First-principles data

Task: estimate the DFT (r2SCAN) result for $\mathrm{Sn_{Ga}}$ (9-fold site) in Hf$_{3}$Co$_{2}$Ga$_{4}$ [P$\bar{6}$] (with 25% tin).
Answer: a 6.742 Å, c-axis lattice parameter 3.807 Å, ⟨d$_{NN}$⟩ (dopant site, 9-fold coordination) 2.870 Å and atomic volume change ΔΩ/Ω$_{0}$ 6.417 %

Task: estimate the DFT (LDA) result for ordered PbS$_{0.4}$Se$_{0.6}$(0 0 1) surface [Immm] (film 10.6 angstroms in thickness) (remark: doubtful: it includes the strain energy of another functional's geometry).
Answer: E$_{surf}$ 0.73 J/m^2

Q: What does DFT-PBEsol give for YTaIr$_{2}$Sb$_{2}$ [Pmn2$_{1}$] (remark: without LO-TO splitting)?
A: The highest optical phonon frequency at Γ is 229 cm^-1.

Task: estimate the PET-MAD-S 1.6 (machine-learned potential) result for W$_{2}$MoN$_{3}$ [P$\bar{6}$m2].
Answer: mean atomic volume 10.1 Å³ per atom

Q: What does BEEF-vdW give for the (110) surface of Ni3Fe [P4/mmm] (3.5 Å film)?
A: The DOS within ~0.2 eV of E$_{F}$ is 1.328 states/eV per atom, the electron spin polarization in an energy window around E$_{F}$ is -72.60 % and the maximum atom-resolved spin moment is 2.955 μ_B.

Task: estimate the DFT (r2SCAN) result for ordered ScIn$_{0.5}$Ga$_{0.5}$O$_{3}$ [R$\bar{3}$].
Answer: alloy formation enthalpy from the R$\bar{3}$ parent compounds ScInO$_{3}$ and ScGaO$_{3}$ 4.703 meV per atom

Task: estimate the rVV10 result for $\mathrm{O_{i}}^{0}$ in BaBi$_{4}$O$_{6}$Br$_{2}$ [I4/mmm] (26-atom simulation cell).
Answer: DOS within ~0.4 eV of E$_{F}$ 0.190 states/eV per atom

Task: estimate the MACE-MPA-0 (machine-learned potential) result for Co$_{2}$Ge$_{3}$(0 1 0) surface [C2/c] (film 4.9 angstroms in thickness).
Answer: E$_{surf}$ 0.94 J/m^2

Task: estimate the r2SCAN+rVV10 result for $\mathrm{Te_{Cd}}^{0}$ (site 3 of 3) in Cd$_{5}$ZnSe$_{5}$Te [P3] (vs. pure elements, 36 atoms/cell).
Answer: defect formation energy 3.07 eV

Q: What does hybrid DFT (HSE06) give for $\mathrm{Vac_{Se}}^{0}$ (site 2 of 3) in Cd$_{5}$Zn$_{2}$S$_{4}$Se$_{3}$ [R3m] (42-atom simulation cell)?
A: The average outward relaxation of the first-neighbor shell around the defect is -0.331 Å and the largest displacement of a host atom is 0.554 Å.

Task: estimate the hybrid DFT (HSE06) result for Zr$_{4}$NbC$_{4}$ [I4/m].
Answer: computed band gap 0.00 eV

Task: estimate the GAM result for Nb$_{5}$Cu(1 1 0) surface [P4/mmm] (film 9.3 angstroms in thickness).
Answer: work function Φ 4.31 eV

Q: What does DFT-PBEsol give for $\mathrm{Al_{Pd}}^{0}$ in Ba$_{2}$Pd$_{6}$AlB [C2/m] (30-atom simulation cell)?
A: The DOS within ~0.4 eV of E$_{F}$ is 0.414 states/eV per atom.

Q: What does PET-OMat-S (machine-learned potential) give for a neutral C vacancy (next to 1 Cr, 3 Hf and 2 Ti) in Hf4TiCrC4 [C2/m] (30-atom cell, from the pure elements)?
A: The defect formation energy is 1.75 eV.

Q: What does r2SCAN+rVV10 give for Tl$_{2}$ZrSe$_{3}$ [P2$_{1}$/m]?
A: The effective mass of electrons is 0.79 m₀.

Q: What does HISS give for Rb$_{2}$LiVS$_{4}$(0 1 0) surface [Fddd] (film 9.8 angstroms in thickness)?
A: The computed band gap is 2.29 eV.